Simulation summary

According to rVV10, GeSeS (No. 10) (remark: without LO-TO splitting) has an ω$_{max}$(Γ) of 315 cm⁻¹. At the GFN1-xTB (tight binding) level, Ge$_7$Si (No. 8) (remark: without LO-TO splitting) shows an ω$_{max}$(Γ) of 310 cm⁻¹. According to Stillinger-Weber (force field), CdZn2S2Se (C222) (+0.5% biaxial strain in the (001) plane) (remark: doubtful: it relaxed to a cell whose proportions differ from the given one's by over 8%; without LO-TO splitting) has an ω$_{max}$(Γ) of 383 cm⁻¹. At the PET-MAD-S 1.6 (machine-learned potential) level, MgTi$_2$O$_4$ (No. 227) (+1% uniaxial strain along [001]) (remark: without LO-TO splitting) shows an ω$_{max}$(Γ) of 613 cm⁻¹. According to optB88-vdW, AgTl$_4$AlSe$_8$ (No. 111) (remark: without LO-TO splitting) has an ω$_{max}$(Γ) of 340 cm⁻¹. According to SevenNet-l3i5 (machine-learned potential), rock-salt ScSe (Fm-3m) (-0.75% biaxial strain in the (110) plane) (remark: without LO-TO splitting) has an ω$_{max}$(Γ) of 238 cm⁻¹. According to DFT-PBEsol, Co$_2$HfSi$_2$ (No. 139) (remark: without LO-TO splitting) has an ω$_{max}$(Γ) of 534 cm⁻¹. At the DFT-PBEsol level, Hf$_2$N$_2$Se (No. 164) (remark: without LO-TO splitting) shows an ω$_{max}$(Γ) of 607 cm⁻¹. According to DFT-r2SCAN, Mg3Zn2O5 (C2/m) (+0.75% biaxial strain in the (010) plane) (remark: without LO-TO splitting) has an ω$_{max}$(Γ) of 565 cm⁻¹. At the DFT-r2SCAN level, FeNi$_2$S$_4$ (No. 12) (remark: doubtful; without LO-TO splitting) shows an ω$_{max}$(Γ) of 362 cm⁻¹. At the DFT-PBEsol level, SrAu2As2 (I4/mmm) (remark: without LO-TO splitting) shows an ω$_{max}$(Γ) of 188 cm⁻¹. According to r2SCAN+D3(BJ), Ca$_3$MgO$_4$ (No. 65) (+1.6% uniaxial strain along [001], other dimensions held) (remark: without LO-TO splitting) has an ω$_{max}$(Γ) of 535 cm⁻¹. According to DFT-PBEsol, LiRuF$_6$ (No. 149) (+3% biaxial strain in the (11-20) plane) (remark: without LO-TO splitting) has an ω$_{max}$(Γ) of 636 cm⁻¹. At the SevenNet-0 (machine-learned potential) level, CoRh2Pt (I-4m2) (remark: without LO-TO splitting) shows an ω$_{max}$(Γ) of 195 cm⁻¹. According to MACE-MPA-0 (machine-learned potential), LiCaCoH$_6$ (No. 216) (remark: without LO-TO splitting) has an ω$_{max}$(Γ) of 1862 cm⁻¹. At the PET-OMat-S (machine-learned potential) level, Co$_4$Ti$_3$Mn (No. 229) (remark: without LO-TO splitting) shows an ω$_{max}$(Γ) of 294 cm⁻¹. According to DFT-PBEsol, Y$_3$IrPd$_2$Al$_3$ (No. 189) (remark: without LO-TO splitting) has an ω$_{max}$(Γ) of 324 cm⁻¹. According to PET-MAD-S 1.6 (machine-learned potential), V$_5$Zn (No. 65) (remark: without LO-TO splitting) has an ω$_{max}$(Γ) of 301 cm⁻¹. At the DFT-HSE06 level, Na$_2$CdZnF$_6$ (No. 225) (remark: without LO-TO splitting) shows an ω$_{max}$(Γ) of 554 cm⁻¹. According to DFT-r2SCAN, Ni$_2$InAuSn$_2$ (No. 115) (remark: without LO-TO splitting) has an ω$_{max}$(Γ) of 209 cm⁻¹. According to DFT-r2SCAN, RbCrS2 (R3m) (+1% biaxial strain in the (10-10) plane) (remark: without LO-TO splitting) has an ω$_{max}$(Γ) of 329 cm⁻¹. According to DFT-PBEsol, Hg$_5$ZnS$_2$Te$_4$ (No. 156) (remark: without LO-TO splitting) has an ω$_{max}$(Γ) of 294 cm⁻¹. At the PET-OMAD-S (machine-learned potential) level, Zr$_2$RuIn (No. 123) (at 16 GPa) (remark: without LO-TO splitting) shows an ω$_{max}$(Γ) of 245 cm⁻¹. According to DFT-HSE06, half-Heusler VNiSb (at 2.5 GPa) (remark: doubtful: the result may have an error that comes from the set-up or the analysis; without LO-TO splitting) has an ω$_{max}$(Γ) of 213 cm⁻¹.